Simulation summary

Formula; Symmetry; Case; Functional; Result
TiCoIrAl; P4_222, no. 93; constrained to the TiCoNiAl lattice; PBEsol+SOC; net magnetization 0.20 μ_B/atom
Ti6CoS2; P-62m, no. 189; -; HSE06 hybrid DFT; electronic DOS in a window of about ±0.2 eV centered on the Fermi energy 0.367 states/eV per atom